Calculated properties

the gas-phase dissociative ionization e⁻ + IrCp(C2Me2)(CO) → Ir(C2Me2)(CO)⁺ + Cp + 2 e⁻ (C2Me2: 2-butyne) was studied in r2SCAN-D4//ωB97X-D3(BJ) (remark: not checked against measurements), where its 0 K thermochemical threshold energy equals 10.57 eV.

Within r2SCAN-D4//ωB97X-D3(BJ), the gas-phase dissociative ionization e⁻ + TaF5(NHMe2) → TaF5⁺ + HNMe2 + 2 e⁻ (remark: not checked against measurements) is found to have a 0 K thermochemical threshold energy of 14.80 eV.

Within B2GP-PLYP-D3(BJ)//ωB97X-D3(BJ), the electron-induced loss of a singly charged chlorine cation from gas-phase GaCl2(OH) leaving neutral GaCl(OH) and 2 free electrons (remark: not checked against measurements) is found to have a 0 K thermochemical threshold energy of 17.06 eV.

the gas-phase dissociative ionization e⁻ + RhCp(NMe3) → Rh(NMe3) + Cp⁺ + 2 e⁻ was studied in ωB97M-V//ωB97X-D3(BJ) (remark: not checked against measurements), where its 0 K thermochemical threshold energy equals 11.67 eV.

Within PBE0-D3(BJ)//ωB97X-D3(BJ), the gas-phase dissociative electron attachment e⁻ + ZnMe(NHtBu) → ZnMe + NHtBu⁻ (remark: not checked against measurements) is found to have a 0 K thermochemical threshold energy of 2.60 eV.

Cl-atom loss on electron ionization of gaseous ZrCl2 (products: ZrCl⁺ + Cl + 2 e⁻) was studied in r2SCAN-D4//ωB97X-D3(BJ) (remark: not checked against measurements), where its 0 K thermochemical threshold energy equals 11.95 eV.

Within r2SCAN-D4//ωB97X-D3(BJ), the gas-phase dissociative ionization e⁻ + GeH2(NCMe) → GeH(NCMe)⁺ + H + 2 e⁻ (NCMe: acetonitrile) (remark: not checked against measurements) is found to have a 0 K thermochemical threshold energy of 9.11 eV.

Within r2SCAN-D4//ωB97X-D3(BJ), the gas-phase dissociative ionization e⁻ + GeMe3I → GeMe2I⁺ + CH3 + 2 e⁻ (remark: not checked against measurements) is found to have a 0 K thermochemical threshold energy of 9.89 eV.

Within CCSD(T)//ωB97X-D3(BJ), the Al(SH)⁺ + SH + 2e⁻ channel in electron ionization of gas-phase Al(SH)2 (remark: not checked against measurements) is found to have a 0 K thermochemical threshold energy of 10.84 eV.

Within PBE0-D3(BJ)//ωB97X-D3(BJ), the gas-phase dissociative electron attachment e⁻ + CF3CF2CH3 → C2F5 + CH3⁻ (parent molecule: 1,1,1,2,2-pentafluoropropane) (remark: not checked against measurements) is found to have a 0 K thermochemical threshold energy of 4.14 eV.

the gas-phase ion-pair formation e⁻ + InMe(OtBu) → In(OtBu)⁺ + CH3⁻ + e⁻ was studied in B2GP-PLYP-D3(BJ)//ωB97X-D3(BJ) (remark: not checked against measurements), where its 0 K thermochemical threshold energy equals 8.83 eV.

the gas-phase dissociative electron attachment e⁻ + GeF3I → GeF2I + F⁻ was studied in CCSD(T)//ωB97X-D3(BJ) (remark: not checked against measurements), where its 0 K thermochemical threshold energy equals 1.88 eV.

Within ωB97M-V//ωB97X-D3(BJ), the I⁻ + O channel in DEA to gaseous IO (remark: not checked against measurements) is found to have a 0 K thermochemical threshold energy of -0.77 eV.

Within PBE0-D3(BJ)//ωB97X-D3(BJ), the gas-phase dissociative ionization e⁻ + Rh(NMe2)3 → Rh(NMe2)2⁺ + NMe2 + 2 e⁻ (remark: not checked against measurements; the double hybrid and the other functionals disagree; a ground state's spin is unsure) is found to have a 0 K thermochemical threshold energy of 8.99 eV.

H-atom loss on electron ionization of gaseous CH2ClBr (products: CHClBr⁺ + H + 2 e⁻) was studied in ωB97M-V//ωB97X-D3(BJ), where its 0 K thermochemical threshold energy equals 12.21 eV.

Br⁻ formation from gaseous GeF3Br by electron-induced ion-pair dissociation, leaving GeF3⁺ was studied in r2SCAN-D4//ωB97X-D3(BJ) (remark: not checked against measurements), where its 0 K thermochemical threshold energy equals 10.24 eV.

the electron-attachment-induced cleavage of vapor-phase FeF2(CO)4 into neutral FeF(CO)4 and the atomic fluorine anion was studied in r2SCAN-D4//ωB97X-D3(BJ) (remark: not checked against measurements; the double hybrid and the other functionals disagree; a ground state's spin is unsure), where its 0 K thermochemical threshold energy equals 0.01 eV.

Within B2GP-PLYP-D3(BJ)//ωB97X-D3(BJ), the gas-phase dissociative electron attachment e⁻ + phenol → OPh + H⁻ (remark: not checked against measurements; spin-contaminated) is found to have a 0 K thermochemical threshold energy of 3.26 eV.

dissociative ionization of gaseous RuBr2(CO)3 by electron impact to give RuBr2(CO)2 + CO⁺ + 2 e⁻ was studied in ωB97M-V//ωB97X-D3(BJ) (remark: not checked against measurements), where its 0 K thermochemical threshold energy equals 15.43 eV.

the formation of the GeF(OH)2⁺/OH⁻ ion pair in electron collisions with free GeF(OH)3 molecules was studied in ωB97M-V//ωB97X-D3(BJ) (remark: not checked against measurements), where its 0 K thermochemical threshold energy equals 11.10 eV.

the gas-phase ion-pair formation e⁻ + n-C6H14 → CH3CH2CH2CH2CH2⁺ (rearranged) + CH3⁻ + e⁻ (parent molecule: hexane) was studied in PBE0-D3(BJ)//ωB97X-D3(BJ) (remark: not checked against measurements), where its 0 K thermochemical threshold energy equals 10.65 eV.

Within PBE0-D3(BJ)//ωB97X-D3(BJ), the gas-phase dissociative ionization e⁻ + Si(NH2)(NMe2)3 → Si(NMe2)3 + NH2⁺ + 2 e⁻ (remark: not checked against measurements) is found to have a 0 K thermochemical threshold energy of 15.63 eV.

Within ωB97M-V//ωB97X-D3(BJ), the electron-attachment-induced cleavage of vapor-phase CH2SH into neutral HSCH and the atomic hydrogen anion (parent molecule: sulfanylmethyl radical) (remark: not checked against measurements) is found to have a 0 K thermochemical threshold energy of 2.95 eV.

the gas-phase dissociative ionization e⁻ + GeMe(CF3) → GeMe⁺ + CF3 + 2 e⁻ was studied in PBE0-D3(BJ)//ωB97X-D3(BJ) (remark: not checked against measurements), where its 0 K thermochemical threshold energy equals 9.67 eV.